Calculated properties

- 4H-carborundum, F_C-Be_Si, 4H polytype, charge 0, spin 1/2, on the hexagonal site of Si and the quasi-cubic site of C, about C1 symmetry, nucleus: Si with 4 C at 1.88 to 1.89 Å, 2.91 Å from the atom with the most spin: r2SCAN on HSE06 geometries (remark: this charge is never the stable one; the isotropic part lacks core polarization) isotropic ²⁹Si hyperfine coupling a -36.5 MHz, axial ²⁹Si hyperfine coupling b (A∥ = a + 2b) -2.20 MHz